DFT results

formula & theory & remark & energy of mixing from Pd and Au in the Fm-3m structure [meV/atom] \\
\hline
L10 PdAu & DFT (r2SCAN) & doubtful: it includes the strain energy of another functional's geometry & -97.94 \\